Simulation summary

Calculations on ZrVP [P-62m, hexagonal] (double counting: fixed, bands: pbesol, kelvin: 600) with PBEsol+DMFT at 600 K with a fixed double counting, paramagnetic yield a charge gap of the paramagnetic DMFT solution of 0.0 eV, a DMFT quasiparticle mass enhancement m*/mb of 1.65, a DMFT Sommerfeld coefficient Cel/T per formula unit of 16.8 mJ/(mol K²), a DMFT long-time local moment along one axis in the paramagnetic state, maximum over sites of 0.78 μB and a largest equal-time local moment ⟨m_z²⟩^(1/2) from dynamical mean-field theory (DMFT) of 2.02 μB.
With r2SCAN meta-GGA, we obtain for BaB3C2N [C2, monoclinic] a D_calc of 3.66 g/cm³, an energy relative to competing phases of -1 meV per atom, a cohesive energy Ec of 6.45 eV per atom and a D(EF) of 0.06 per eV per atom.